First-principles data

| crystal | system | theory | remark | result |
|---|---|---|---|---|
| interstitial O near the interface of amorphous ZrO2 on amorphous Al2O3 | 5.1 Å into the amorphous Al2O3 from interface 2, bonded to 2 O at charge +2, bonded to 3 Al at charge -2 | HSE06 hybrid DFT | one site in one model; a metastable level; the defect moves or rebonds away from this site; this method missed its lab check | E(0/-1) − E_V, with E_V of amorphous ZrO2 2.26 eV; depth of the (0/-1) defect level below the conduction band edge of amorphous ZrO2 2.81 eV; E(0/-1) − E_V, with E_V of amorphous Al2O3 1.95 eV; depth of the (0/-1) defect level below the conduction band edge of amorphous Al2O3 3.48 eV |
| O vacancy with added N near the amorphous ZrO2/amorphous SiO2 interface | 1.2 Å into the a-ZrO2 from interface 1 | r2SCAN meta-GGA | one site in one model; a metastable level in HSE06; the defect moves or rebonds away from this site; includes a wider rearrangement of the stack; the same calculation in HSE06 missed its lab check | E(+2/+1) − E_V, with E_V of amorphous ZrO2 1.66 eV; E(+1/0) − E_V, with E_V of amorphous ZrO2 1.64 eV |